First-principles data

| compound | case | method | remark | activation energy from the adsorbed state [eV] | energy of the TS referenced to the separated reactants [eV] | reverse activation barrier relative to an intermediate [eV] | overall energy barrier, desorption included (largest energy rise from any state to any later state) [eV] |
|---|---|---|---|---|---|---|---|
| SiO2(0001) (α-quartz) with a surface hydroxyl density of 9.7 nm⁻² in the form of geminal silanols | etch step (*O)2SiF(OH) + HF(g) + NH3(g) → (*O)SiF2(OH) + *OH + NH3(g) (HF breaking the Si-O back bond, with NH3 as the proton's relay), surface area of 1.44 nm² per cell | HSE06-D3(BJ)//r2SCAN+rVV10 | r2SCAN+rVV10 missed its lab check on barriers | 1.31 | -0.04 | 0.59 | 1.31 |